First-principles data

freestanding (010)-oriented antipolar Pbca ZrO2 thin film with a thickness of 6 cation layers, indices based on a 10.1 × 5.3 × 5.1 Å unit cell, +3% in-plane biaxial strain, no adsorbates
functional: r2SCAN on r2SCAN+rVV10 geometries
remark: not checked against measurements
total energy of the uncleaved crystal at matching strain relative to that of undeformed monoclinic bulk (space group P21/c): 102.6 meV per cation

slab model of the tetragonal Hf0.5Zr0.5O2 (100) surface (P42/nmc, free-standing, 8 cation layers), uncapped, strained -3% along both in-plane axes, Hf and Zr each occupying every other cation plane, face indexed on a 3.6 × 3.6 × 5.2 Å lattice
functional: one-shot HSE06 on r2SCAN+rVV10 orbitals and geometries
remark: not checked against measurements
total energy of the uncleaved crystal at matching strain relative to that of undeformed monoclinic bulk (space group P21/c): 146.7 meV per cation

slab model of the tetragonal HfO2 (110) surface (P42/nmc, free-standing, 6 cation layers), indices based on a 3.6 × 3.6 × 5.2 Å unit cell, -1.5% in-plane biaxial strain, no adsorbates
functional: PBEsol on r2SCAN+rVV10 geometries
remark: not checked against measurements
total energy of the uncleaved crystal at matching strain relative to that of undeformed monoclinic bulk (space group P21/c): 155.7 meV per cation